Simulation summary

NbTe5 (Cmcm), Hf substituting for Nb, 1 in 6
functional: r2SCAN+D3(BJ)
remark: doubtful: the cells may differ in a second way, such as a distortion that only some of them made, so their differences needn't come from the stated change
density of states N(E) averaged over approximately EF ± 0.4 eV: 0.347 states/eV per atom

SnAu2Ti (#123), neutral Ti antisite on the Sn site (TiSn), 32-atom cell
functional: rev-vdW-DF2
density of states N(E) averaged over approximately EF ± 0.4 eV: 0.808 states/eV per atom

Pt4MgCa2Si3 (#115), neutral Si vacancy (VSi) (5-fold site), 30-atom cell
functional: MS-B86bl
density of states N(E) averaged over approximately EF ± 0.4 eV: 0.481 states/eV per atom

MgMoIr2 (P4/mmm), W substituting for Mo, 1 in 8
functional: r²SCAN
density of states N(E) averaged over approximately EF ± 0.4 eV: 0.530 states/eV per atom

ordered Sn0.2Ge0.8 (#12)
functional: r2SCAN-L
remark: doubtful
density of states N(E) averaged over approximately EF ± 0.4 eV: 0.114 states/eV per atom

Mo4WNb3 (#123)
functional: HSE
density of states N(E) averaged over approximately EF ± 0.4 eV: 0.468 states/eV per atom

Ca2In8Ga (Cmmm), Sn substituting for In (site 3 of 3), 1 in 24
functional: r²SCAN
density of states N(E) averaged over approximately EF ± 0.4 eV: 0.419 states/eV per atom

SnNi2Y4Ge4 (#2), substitutional As on the Ge site (AsGe) (8-fold site), 1 in 12
functional: SG4
density of states N(E) averaged over approximately EF ± 0.4 eV: 0.487 states/eV per atom